First-principles data

Fe4Ta2O9 [C2] by DFT-r2SCAN -> heat of formation -2.13 eV per atom
BeCl2 [I-43m] by r2SCAN0 -> heat of formation -1.66 eV per atom; vs experiment: BeCl2 (phase not stated): formation enthalpy -1.77 eV/atom (standard enthalpy, from Born-Haber cycle data)
P4N4Cl8 [I-4] by r2SCAN+rVV10 -> heat of formation -0.76 eV per atom; vs experiment: P4N4Cl8 (phase not stated): formation enthalpy -259.2 kcal/mol (relative to white phosphorus)
AgErS2 [I4_1md] by DFT-r2SCAN -> heat of formation -1.55 eV per atom
NaPbFe2O6 [Fm-3m] by DFT-r2SCAN -> heat of formation -1.34 eV per atom
chromium diboride [P6_3/mmc] by DFT-r2SCAN -> heat of formation -0.18 eV per atom; vs experiment: CrB2 (C32, hexagonal, P6/mmm): formation enthalpy -31 kcal/mol, or -0.448 eV/atom
MnThI6 [P-31m] by r2SCAN+U+rVV10 -> heat of formation -1.15 eV per atom
NaCa2Fe2O5 [P1] by r2SCAN+U -> heat of formation -2.28 eV per atom